HSE06 ΔSCF on r2SCAN geometries run on low-density a-InGaZnO₄ model with ρ = 4.75 g·cm⁻³, hydroxyl's O at an O vacancy holding two H (charge +2) (remark: a learned potential made the glass; without the cell's charged background, about 0.2 eV higher per unit of positive charge; some sites include a lasting rearrangement of the glass) finished: core-level O 1s binding-energy shift (relative to its element's mean in the defect-free film, mean over 8 sites) = 2.12 eV, core-level O 1s binding-energy shift (relative to its element's mean in the defect-free film, lowest of 8 sites) = 1.75 eV, core-level O 1s binding-energy shift (relative to its element's mean in the defect-free film, highest of 8 sites) = 2.56 eV
RPBE ΔSCF on r2SCAN+rVV10 geometries run on bare Cu(111), O atom (bonded to 3 Cu of the surface) of reacted HO2 (split into OH (on Cu) and O (on Cu)), coverage 1.14 per nm² (remark: not checked against measurements; other products may be lower) finished: core-level O 1s binding-energy shift (relative to O bonded to 2 H in gaseous H2O, after adding the adsorbate-free surface's work function) = -6.50 eV
HSE06 ΔSCF run on amorphous Al₂O₃ film on amorphous InGaZn₄O₇, O atom (bonded to 3 Al at 1.82 to 1.96 Å; 4.5 Å from the defect's centre; 5.3 Å into the amorphous Al2O3 from the interface) at an O vacancy (charge 0; 5.1 Å into the amorphous Al2O3 from the interface) in a stack (remark: atoms' shifts narrowly missed their lab check; one small model of the interface) finished: core-level O 1s binding-energy shift (relative to the same atom without the defect) = -0.04 eV
PBEsol ΔSCF on HSE06 geometries run on m-HfO₂(001)/a-SiO₂ heterostructure, O atom (bonded to 3 Si at 1.82 to 1.83 Å; 5.0 Å from the defect's centre; 3.3 Å into the amorphous SiO2 from the interface) at an O vacancy (charge +2; 0.5 Å into the monoclinic HfO2 from the interface) in a stack (remark: atoms' shifts narrowly missed their lab check; one small model of the interface; atoms move off their sites; includes this model's interface dipole; not converged with the cell's size) finished: core-level O 1s binding-energy shift (relative to the mean line inside the monoclinic HfO2 without the defect) = 4.23 eV, initial-state part of the O 1s shift (relative to the mean line inside the monoclinic HfO2 without the defect) = 3.31 eV
r2SCAN ΔSCF on r2SCAN+rVV10 geometries run on Ta(110) (clean surface), O atom (in C2H3O; bonded to C, and to 3 Ta of the surface) of reacted acetic acid (split into C2H3O (on Ta) and OH (on Ta)), coverage 0.81 per nm² (remark: not checked against measurements; other products may be lower) finished: core-level O 1s binding-energy shift (relative to O bonded to C in gaseous AcOH, after adding the adsorbate-free surface's work function) = -1.25 eV, initial-state part of the O 1s shift (relative to O bonded to C in gaseous AcOH, after adding the adsorbate-free surface's work function) = 2.92 eV, final-state (screening) part of the O 1s shift (relative to O bonded to C in gaseous AcOH, after adding the adsorbate-free surface's work function) = -4.17 eV
PBEsol ΔSCF on r2SCAN geometries run on alpha-alumina, carbon–vacancy complex (CAl–VO), charge +3, atom: O with 1 C at 1.29 Å and 2 Al at 2.00 to 2.01 Å, 1.3 Å from the defect (remark: such values missed their lab check) finished: core-level O 1s binding-energy shift (relative to the perfect crystal) = 3.37 eV
HSE06 ΔSCF on r2SCAN geometries run on monoclinic hafnium oxide, sulfur–hydrogen complex (S_O–Hᵢ), charge -1, on the O site with 3 Hf at 2.04 to 2.14 Å, atom: O with 3 Hf at 2.01 to 2.32 Å, 2.7 Å from the defect (remark: such values missed their lab check) finished: core-level O 1s binding-energy shift (relative to the same site in the perfect crystal) = -0.64 eV, core-level O 1s binding-energy shift (relative to the mean over O's sites in the perfect crystal) = -0.90 eV
HSE06 ΔSCF on r2SCAN geometries run on tetragonal rutile tin dioxide, gallium–niobium complex (GaSn–NbSn), charge 0, atom: O with 1 Nb at 1.92 Å, 1 Sn at 2.09 Å and 1 Ga at 2.17 Å, 1.9 Å from the defect (remark: such values missed their lab check) finished: core-level O 1s binding-energy shift (relative to the perfect crystal) = -0.03 eV
LAK ΔSCF on r2SCAN geometries run on a-InGaZnO (In:Ga:Zn = 3:1:2), O atom (neighbours Zn at 1.97 Å (which has 3 O), Zn at 2.00 Å (4 O), Zn at 2.09 Å (4 O), In at 2.10 Å (5 O); 2.43 Å from the defect) at an O vacancy (charge 0; the missing O was bonded to 2 In and 2 Zn; nearest metals Zn at 1.7 Å, In at 2.0 Å, Zn at 2.3 Å, In at 2.5 Å and In at 3.2 Å) (remark: not checked against measurements; a learned potential made the glass; it may ionize in a larger cell) finished: core-level O 1s binding-energy shift (relative to its element's mean in the defect-free film) = 0.24 eV
HSE06 ΔSCF run on orthorhombic Hf0.5Zr0.5O2(100) on amorphous SiO2, O atom (bonded to 1 H at 0.97 Å, 2 Hf at 2.21 to 2.26 Å and 1 Zr at 2.39 Å; bonded to the added H; 3.2 Å into the orthorhombic Hf0.5Zr0.5O2 from the interface) at interstitial H (charge +1; 4.0 Å into the orthorhombic Hf0.5Zr0.5O2 from the interface) in a stack (remark: atoms' shifts narrowly missed their lab check; one small model of the interface; the alloy is an ordered stand-in) finished: core-level O 1s binding-energy shift (relative to the same atom without the defect) = 2.17 eV
PBEsol ΔSCF on r2SCAN+rVV10 geometries run on Ir(111) with a quarter monolayer of O adsorbed at fcc hollows in a (2×2) pattern, O atom (in C5MoO5; bonded to C; O-C 1.13 Å) of reacted Mo(CO)6 (split into C5MoO5 (on Ir and O) and CO (on Ir)), coverage 0.98 per nm² (remark: not checked against measurements; other products may be lower; a charge-transfer final state, so the main line may lie higher) finished: core-level O 1s binding-energy shift (relative to O bonded to C in gaseous hexacarbonylmolybdenum, after adding the adsorbate-free surface's work function) = -1.36 eV
PBEsol ΔSCF on HSE06 geometries run on amorphous-Al₂O₃/β-Ga₂O₃(2̄01) stack, O atom (bonded to 3 Ga at 1.83 to 1.95 Å; 6.0 Å into the β-Ga2O3 from the interface) in a stack (remark: atoms' shifts narrowly missed their lab check; one small model of the interface; the glass has partly ordered) finished: core-level O 1s binding-energy shift (relative to the mean line inside the β-Ga2O3) = -0.11 eV, initial-state part of the O 1s shift (relative to the mean line inside the β-Ga2O3) = -0.22 eV, final-state (screening) part of the O 1s shift (relative to the mean line inside the β-Ga2O3) = 0.11 eV
HSE06 ΔSCF on r2SCAN geometries run on non-crystalline Ga₂O₃, O atom (neighbours Ga at 1.86 Å (which has 4 O), Ga at 1.89 Å (5 O), Ga at 1.94 Å (5 O)), defect-free, quenched sample 1 (remark: not checked against measurements; a learned potential made the glass) finished: core-level O 1s binding-energy shift (relative to its element's mean in the defect-free film) = 0.38 eV
HSE06 ΔSCF on r2SCAN geometries run on a-InGaZnO (In:Ga:Zn = 2:1:1), O atom (neighbours Zn at 1.96 Å (which has 4 O), Zn at 1.98 Å (4 O), In at 2.25 Å (5 O), In at 2.29 Å (6 O); 2.46 Å from the defect) at interstitial H (charge -1; as H on metal; nearest metals Zn at 1.6 Å, In at 2.1 Å, Ga at 2.7 Å, Zn at 2.8 Å and In at 3.2 Å) (remark: not checked against measurements; a learned potential made the glass; usually not the lowest form at this charge; without the cell's charged background, about 0.2 eV higher per unit of positive charge) finished: core-level O 1s binding-energy shift (relative to its element's mean in the defect-free film) = -0.36 eV
PBEsol ΔSCF on r2SCAN geometries run on alpha-quartz silica [P3₂21, No. 154], germanium–oxygen complex (Ge_Si–Oᵢ), charge -2, atom: O with 1 Si at 1.67 Å and 1 Ge at 1.86 Å, part of the defect (remark: such values missed their lab check) finished: core-level O 1s binding-energy shift (relative to the perfect crystal) = -4.39 eV
PBEsol ΔSCF on r2SCAN+rVV10 geometries run on clean RuAl(110) surface, O atom (bonded to C) of intact adsorbed CO, coverage 1.00 per nm² (remark: not checked against measurements) finished: core-level O 1s binding-energy shift (relative to O bonded to C in gaseous CO, after adding the adsorbate-free surface's work function) = -6.12 eV
r2SCAN ΔSCF on HSE06 geometries run on SiO₂/Si(001) (model 4), O atom (bonded to 2 Si at 1.60 Å with an angle of 148°; 3.4 Å from the defect's centre; 6.6 Å into the amorphous SiO2 from the interface) at a Si dangling bond (backed by three O) (charge 0; spin moment 1 μB; 3.3 Å into the amorphous SiO2 from the interface) in a stack (remark: atoms' shifts narrowly missed their lab check; one small model of the interface; the mean of any spin-split line) finished: core-level O 1s binding-energy shift (relative to the same atom without the defect) = 0.00 eV
HSE06 ΔSCF on r2SCAN geometries run on amorphous In-Ga-Zn oxide (In:Ga:Zn = 4:2:3), O atom (of a hydroxyl; neighbours In at 2.11 Å (which has 6 O), Zn at 2.17 Å (5 O), In at 2.27 Å (6 O); H at 1.003 Å; 1.0 Å from the defect) at interstitial H (charge -1; as a hydroxyl; nearest metals In at 2.6 Å, In at 2.8 Å, Zn at 2.8 Å, In at 2.9 Å and Zn at 3.0 Å) (remark: a learned potential made the glass; it may ionize in a larger cell; metals trap two of the electrons, and in HSE06 such forms are almost never as stable as charge +1; without the cell's charged background, about 0.2 eV higher per unit of positive charge) finished: core-level O 1s binding-energy shift (relative to its element's mean in the defect-free film) = 0.52 eV
r2SCAN ΔSCF run on amorphous indium zinc oxide with an atomic In:Zn ratio of 1:1, O atom (neighbours Zn at 1.93 Å (which has 4 O), Zn at 1.96 Å (2 O), Zn at 1.97 Å (5 O), In at 2.12 Å (5 O); 3.06 Å from the defect) at an O vacancy (charge 0; the missing O was bonded to 1 In and 3 Zn; nearest metals Zn at 1.4 Å, Zn at 1.8 Å, Zn at 1.9 Å, In at 2.3 Å and Zn at 3.0 Å) (remark: not checked against measurements; a learned potential made the glass) finished: core-level O 1s binding-energy shift (relative to its element's mean in the defect-free film) = 0.22 eV
r2SCAN ΔSCF run on a-InGaZnO (In:Ga:Zn = 5:1:3), O atom (neighbours In at 2.11 Å (which has 5 O), In at 2.15 Å (6 O), In at 2.31 Å (6 O)), defect-free, quenched sample 1 (remark: not checked against measurements; a learned potential made the glass) finished: core-level O 1s binding-energy shift (relative to its element's mean in the defect-free film) = -0.57 eV
r2SCAN ΔSCF run on a-InGaZnO (In:Ga:Zn = 3:1:1), O atom (neighbours Zn at 1.98 Å (which has 5 O), Zn at 2.12 Å (4 O), In at 2.14 Å (6 O), In at 2.23 Å (5 O); 3.48 Å from the defect) at an O vacancy holding one H (charge +1; as H on metal; the missing O was bonded to 2 In and 1 Zn; nearest metals In at 1.8 Å, Zn at 1.9 Å, In at 2.1 Å, In at 3.3 Å and Zn at 3.4 Å) (remark: not checked against measurements; a learned potential made the glass; includes a lasting rearrangement of the glass; without the cell's charged background, about 0.2 eV higher per unit of positive charge) finished: core-level O 1s binding-energy shift (relative to its element's mean in the defect-free film) = 0.00 eV
r2SCAN ΔSCF run on a-InGaZnO (In:Ga:Zn = 1:3:2), O atom (neighbours Ga at 1.88 Å (which has 4 O), Ga at 1.91 Å (4 O), Ga at 1.96 Å (5 O)), defect-free, quenched sample 4 (remark: not checked against measurements; a learned potential made the glass) finished: core-level O 1s binding-energy shift (relative to its element's mean in the defect-free film) = 0.10 eV
LAK ΔSCF on r2SCAN geometries run on a-InGaZnO (In:Ga:Zn = 2:1:3), O atom (neighbours Ga at 1.89 Å (which has 5 O), Zn at 1.96 Å (4 O), Zn at 2.02 Å (4 O)), defect-free, quenched sample 1 (remark: not checked against measurements; a learned potential made the glass) finished: core-level O 1s binding-energy shift (relative to its element's mean in the defect-free film) = 0.17 eV
LAK ΔSCF on r2SCAN geometries run on a-InGaZnO (In:Ga:Zn = 2:2:1), O atom (of a hydroxyl; neighbours Ga at 1.87 Å (which has 4 O), Ga at 2.05 Å (5 O); H at 0.997 Å; 1.0 Å from the defect) at interstitial H (charge +1; as a hydroxyl; nearest metals Ga at 2.2 Å, Ga at 2.5 Å, Ga at 2.7 Å, In at 2.8 Å and Ga at 3.3 Å) (remark: a learned potential made the glass; without the cell's charged background, about 0.2 eV higher per unit of positive charge) finished: core-level O 1s binding-energy shift (relative to its element's mean in the defect-free film) = 1.41 eV
r2SCAN ΔSCF run on amorphous indium gallium oxide with an atomic In:Ga ratio of 1:5, O atom (neighbours Ga at 1.84 Å (which has 4 O), Ga at 1.88 Å (3 O), In at 2.14 Å (5 O); 2.81 Å from the defect) at interstitial H (charge -1; as H on metal; nearest metals Ga at 1.5 Å, Ga at 2.8 Å, Ga at 3.1 Å, Ga at 3.3 Å and In at 3.4 Å) (remark: not checked against measurements; a learned potential made the glass; usually not the lowest form at this charge; without the cell's charged background, about 0.2 eV higher per unit of positive charge) finished: core-level O 1s binding-energy shift (relative to its element's mean in the defect-free film) = -0.11 eV
r2SCAN ΔSCF run on tetragonal zirconium silicate [I4₁/amd, No. 141], oxygen–silicon divacancy (VO–VSi), charge -2, atom: O with 2 Zr at 1.97 to 1.98 Å, 1.8 Å from the defect (remark: such values missed their lab check) finished: core-level O 1s binding-energy shift (relative to the perfect crystal) = -2.36 eV, initial-state part of the O 1s shift (relative to the perfect crystal) = -1.64 eV, final-state (screening) part of the O 1s shift (relative to the perfect crystal) = -0.72 eV
PBEsol ΔSCF on HSE06 geometries run on amorphous Al₂O₃ film on amorphous InGa₃Zn₂O₈, O atom (bonded to 3 Al at 1.77 to 2.01 Å; 4.1 Å from the defect's centre; 4.1 Å into the amorphous Al2O3 from the interface) at an O vacancy (charge +2; 5.2 Å into the amorphous Al2O3 from the interface) in a stack (remark: atoms' shifts narrowly missed their lab check; one small model of the interface) finished: core-level O 1s binding-energy shift (relative to the same atom without the defect) = 1.83 eV, initial-state part of the O 1s shift (relative to the same atom without the defect) = 1.77 eV, final-state (screening) part of the O 1s shift (relative to the same atom without the defect) = 0.06 eV
PBEsol ΔSCF on HSE06 geometries run on amorphous Al₂O₃ film on amorphous InGaZnO₄, O atom (bonded to 1 Zn at 1.93 Å and 3 In at 2.15 to 2.21 Å; 2.5 Å from the defect's centre; 3.1 Å into the amorphous InGaZnO4 from the interface) at an O vacancy with added NH (charge 0; 1.2 Å into the amorphous InGaZnO4 from the interface) in a stack (remark: atoms' shifts narrowly missed their lab check; one small model of the interface) finished: core-level O 1s binding-energy shift (relative to the mean line inside the amorphous InGaZnO4 without the defect) = -0.30 eV, initial-state part of the O 1s shift (relative to the mean line inside the amorphous InGaZnO4 without the defect) = -0.31 eV, final-state (screening) part of the O 1s shift (relative to the mean line inside the amorphous InGaZnO4 without the defect) = 0.01 eV
HSE06 ΔSCF run on amorphous SiO₂ film on amorphous InGaZnO₄, O atom (bonded to 1 H at 0.97 Å, 1 Zn at 2.13 Å and 2 In at 2.25 to 2.29 Å; bonded to the added H; 2.4 Å into the amorphous InGaZnO4 from the interface) at a Ga vacancy with added H (charge 0; 2.8 Å into the amorphous InGaZnO4 from the interface) in a stack (remark: atoms' shifts narrowly missed their lab check; one small model of the interface; includes a wider rearrangement of the stack) finished: core-level O 1s binding-energy shift (relative to the mean line inside the amorphous InGaZnO4 without the defect) = 1.20 eV
r2SCAN ΔSCF run on amorphous HfO2 between TiN(001) electrodes with 5.2 more O per nm², O atom (bonded to 4 Hf at 2.03 to 2.54 Å; 0.2 Å from the defect's centre; 4.2 Å into the amorphous HfO2 from the electrode's outer plane) at an O vacancy (4.2 Å into the amorphous HfO2 from the electrode's outer plane) in a stack (remark: atoms' shifts narrowly missed their lab check; one small model of the interface; the stack has a lower, rebuilt form; includes a wider rearrangement of the stack; atoms move off their sites; the defect has rebonded away from its first site; the shift's zero is unsure by a few tenths of an eV) finished: core-level O 1s binding-energy shift (relative to the mean line 3 to 5.5 Å from the metal in the amorphous HfO2 without the defect) = 0.39 eV
PBEsol ΔSCF on r2SCAN+rVV10 geometries run on Ru(0001), with a quarter layer of O in hcp hollows (2×2), O atom (bonded to C, and to Ru of the surface) of intact adsorbed HCOOH, coverage 0.99 per nm² (remark: not checked against measurements) finished: core-level O 1s binding-energy shift (relative to O bonded to C in gaseous HCOOH, after adding the adsorbate-free surface's work function) = -1.43 eV
r2SCAN ΔSCF on r2SCAN+rVV10 geometries run on H-terminated Si(100)-(2×1) (one H per dimer atom), O atom (in C6H15O3Si; bonded to C and Si; one of 3 alike) of the adsorbed product of the step Si-H* + Si(OEt)4 → Si-Si(OEt)3* + EtOH, coverage 0.85 per nm² (remark: not checked against measurements; the product may have lower forms) finished: core-level O 1s binding-energy shift (relative to O bonded to C and Si in gaseous Si(OEt)4) = -0.98 eV, initial-state part of the O 1s shift (relative to O bonded to C and Si in gaseous Si(OEt)4) = 0.58 eV, final-state (screening) part of the O 1s shift (relative to O bonded to C and Si in gaseous Si(OEt)4) = -1.56 eV